Calculated properties

compound, space group, case, functional, remark, result
F2 In1, C2/c, "(100) surface plane, terminated by a half-occupied layer of In, with F beneath", r2SCAN, -, average surface stress (f_xx + f_yy)/2 (positive in tension) 0.1 N/m
CuBS2, I-42d, interstitial Cu, r2SCAN with HSE06 band edges, -, transition level ε(+1/-1) measured from the VBM 2.18 eV; transition level ε(+1/-1) measured down from the CBM 0.59 eV
BaGeOF4, Pbcm, Cl on O's site, r2SCAN with HSE06 band edges, -, transition level ε(+1/-1) measured from the VBM 4.69 eV; transition level ε(+1/-1) measured down from the CBM 1.59 eV
SnF4 (tin(IV) fluoride), I4/mmm, "V_F, Wyckoff position 4e (0, 0, 0.25), at the chemical potential limit most favorable to the defect", r2SCAN+rVV10 with HSE06 band edges, -, "defect formation energy ΔH_D,q (q = +1, E_F = E_V) -2.98 eV; defect formation energy ΔH_D,q (q = 0, E_F = E_V) 1.41 eV; defect formation energy ΔH_D,q (q = -1, E_F = E_V) 6.01 eV"
YF3 (yttrium fluoride), P-3c1, excess electron self-trapped as a small polaron, r2SCAN, -, self-trapping energy 1.18 eV; depth of the level below the bottom of the conduction band 2.73 eV; structural distortion energy ΔE_dist 1.55 eV; activation energy for hopping 0.43 eV
Al1 P1 S1 Se3, P1, "(021) surface plane, SeS-terminated, with AlP beneath, from the bulk band edges", HSE06, -, ionization potential (IP) 7.21 eV
Bi1 Mn1 O5 V1, P-1, "(100) surface plane, BiO-terminated, with O beneath, from the bulk band edges", HSE06, -, CBM depth below vacuum 2.51 eV
Au1 Nd1 Sb1, P6_3/mmc, "(10-14) surface plane, Au-terminated, with Sb beneath", r2SCAN, -, E_vac − E_F 3.78 eV
B2 Mg1 O5 Sr1, P2_1/c, "N_O, 4e site (0.28, 0.08, 0.55)", DD-RSH-CAM, -, transition level ε(+1/0) measured from the VBM 2.30 eV; transition level ε(+1/0) measured down from the CBM 6.69 eV; transition level ε(0/-1) measured from the VBM 4.22 eV; transition level ε(0/-1) measured down from the CBM 4.77 eV
Sc4Mg3Ni, P4/mmm, "(100) surface, ending in half a plane of Sc over Mg3Ni", r2SCAN, -, average surface stress (f_xx + f_yy)/2 (positive in tension) 0.6 N/m
Ba1 Ga1 Nd1 O4, P2_12_12_1, V_Nd, r2SCAN with HSE06 band edges, 4f levels left out, transition level ε(+3/+2) measured from the VBM 0.57 eV; transition level ε(+3/+2) measured down from the CBM 4.90 eV; transition level ε(+2/+1) measured from the VBM 0.98 eV; transition level ε(+2/+1) measured down from the CBM 4.50 eV; transition level ε(+1/0) measured from the VBM 1.03 eV; transition level ε(+1/0) measured down from the CBM 4.44 eV
AgBO2 (silver metaborate), Cc, "V_Ag, atomic chemical potentials pinned by the products of host decomposition", r2SCAN with HSE06 band edges, further charges may be stable, defect formation enthalpy with the Fermi energy at midgap 0.05 eV